First-principles data

1. near-interface Zn_Si in an a-SiO₂/a-InGaZnO₄ stack, at a depth of 2.3 Å in amorphous SiO₂ from interface 1, 4-fold coordinated by O: hybrid DFT (HSE06) (remark: one site in one model; includes a wider rearrangement of the stack; involves a charge at which the stack's own anions bond to each other; not converged with the cell's size; this method missed its lab check; includes rebonding) vertical defect level above the valence band edge of amorphous InGaZnO₄, charge state +2 to +1 2.98 eV, reorganization energy in the final charge state, q = +2 → +1 2.08 eV, configuration-coordinate difference ΔQ between the +2 and +1 charge states 12.7 amu^½ Å